First-principles data

Crystal  Space group  System  Theory  Result
InNiY  P6̄2m, hexagonal  (101̄0) biaxial strain, ε = +3%  DFT (r2SCAN)  density of states within about 0.2 eV of the Fermi level 0.758 states/eV per atom; mean in-plane stress, positive in tension 3.610 GPa
Au4CuIn  F-43m  -  LDA (VWN)  density of states within about 0.2 eV of the Fermi level 0.386 states/eV per atom
BaMn2Sn2  I4/mmm  -  WC  density of states within about 0.2 eV of the Fermi level 0.410 states/eV per atom; largest spin moment on one atom 3.523 μB
CrTi₄N₄  I4/m, tetragonal  -  DFT (LDA)  density of states within about 0.2 eV of the Fermi level 0.443 states/eV per atom; largest spin moment on one atom 0.000 μB
IrHf  P4/mmm, tetragonal  -  DFT (LDA)  density of states within about 0.2 eV of the Fermi level 0.795 states/eV per atom; mean Fermi velocity 5.089 10⁵ m/s; shear modulus (Hill average) 70.47 GPa; Young's modulus (Hill average) 193.2 GPa; elastic constant C11 326.0 GPa; elastic constant C12 183.2 GPa
VCr7  P4/mmm  -  TPSS  density of states within about 0.2 eV of the Fermi level 0.578 states/eV per atom
W₅AlTa₄  P4/mmm, tetragonal  (100) biaxial strain, ε = -1.2%  MS1  density of states within about 0.2 eV of the Fermi level 0.682 states/eV per atom
SnHfMoS6  P3m1  at 4 GPa  OFR2  density of states within about 0.2 eV of the Fermi level 0.199 states/eV per atom